DFT results

Rh substituting for one Ir atom in the first layer of the Ir(111) surface
functional: rev-vdW-DF2
perpendicular height of rhodium measured from the outermost atoms of the clean surface: 0.02 Å
Rh displacement from the ideal lattice site: 0.02 Å
d_min(Rh–Ir): 2.70 Å
net charge on rhodium (Bader partitioning): 0.06 e
maximum host-atom displacement: 0.02 Å

one Rh atom replacing one Si atom 3.1 Å under the Si-terminated (111) face of TiSi2 in the C54 structure, cell edges a₀ < b₀ < c₀
functional: rev-vdW-DF2
remark: the clean surface is partly reconstructed
perpendicular height of rhodium measured from the outermost atoms of the clean surface: -3.07 Å
Rh displacement from the ideal lattice site: 0.07 Å
d_min(Rh–Si): 2.50 Å
d_min(Rh–Ti): 2.65 Å
net charge on rhodium (Bader partitioning): -1.02 e
maximum host-atom displacement: 0.19 Å